First-principles data

A surface Ga atom (bonded to 3 As, and to C of the adsorbate; 0.2 Å below the adsorbate-free surface's top heavy atom) beside intact adsorbed AlEt3 on clean (110) surface of GaAs (coverage 0.74 per nm²) was studied in r2SCAN ΔSCF on r2SCAN+rVV10 geometries (remark: its lab check passed, but had no case like this; partly dissociated, with a bond stretched by over 18%), where its Ga 2p3/2 chemical shift referenced to the substrate's own Ga 2p3/2 line equals -0.42 eV, its Ga 2p3/2 XPS shift due to initial-state effects, measured from the substrate's own peak equals -0.64 eV and its core-hole screening contribution to the Ga 2p3/2 BE shift relative to the substrate signal equals 0.22 eV. Within r2SCAN ΔSCF on r2SCAN+rVV10 geometries, a surface Ga atom (bonded to 3 N, and to O of the adsorbate; 0.1 Å below the adsorbate-free surface's top heavy atom) beside intact adsorbed Mo(CO)6 on bare GaN(10-10) (coverage 1.01 per nm²) (remark: its lab check passed, but had no case like this) is found to have a Ga 2p3/2 chemical shift referenced to the substrate's own Ga 2p3/2 line of 0.43 eV, a Ga 2p3/2 XPS shift due to initial-state effects, measured from the substrate's own peak of 0.25 eV and a core-hole screening contribution to the Ga 2p3/2 BE shift relative to the substrate signal of 0.18 eV.